Simulation summary

non-crystalline Ga-Zn oxide of metal composition Ga:Zn = 1:2, O vacancy (charge +1; the missing O was bonded to 4 Zn; nearest metals Zn at 1.7 Å, Zn at 1.7 Å, Zn at 2.2 Å, Zn at 3.2 Å and Zn at 3.3 Å) | LAK on r2SCAN geometries (remark: not checked against measurements; a learned potential made the glass; the structure isn't a minimum in HSE06; this form is never the stable one in HSE06) | standard deviation of the whole ESR pattern from In, Ga and H hyperfine splittings 2.0 mT | standard deviation of the whole ESR pattern from In, Ga and H hyperfine splittings (without the nucleus that adds most) 1.0 mT | participation ratio of the spin (as a share of a cell of about 160 atoms) 0.052